Q: What does PBEsol give for the band of the antisymmetric N-H stretch of NH2 bonded to Si (one mode per cell) at the reacting site after the step N-H* + SiMe3(NMe2) → N-SiMe3* + HNMe2 on Si(100)-(2×1), with one NH2 and one H on each dimer, and every NH2 on the same side of the row (1.2 nm² cell) (remark: not checked against measurements; the product may have lower forms)?
A: The out-of-plane IR intensity per cell is 1.9 km/mol.

Task: estimate the PBEsol result for the band of the bend of OH bonded to Si (mixed with the Si-O stretch of OH bonded to Si; motion of the slab's own bonds; the lower in wavenumber of 2 such; one mode per cell) at the reacting site before the step O-H* + Si(nPr)Cl3 → O-Si(nPr)Cl2* + HCl on amorphous SiO₂ slab bearing 4.1 OH per square nanometer of surface (lateral cell size 1.5 nm²) (remark: not checked against measurements; one small patch, and a learned potential made the glass; less sure, as it couples to atoms that were held; rough, from few k-points).
Answer: integrated IR absorption intensity per cell, summed over both in-plane polarisations 380 km/mol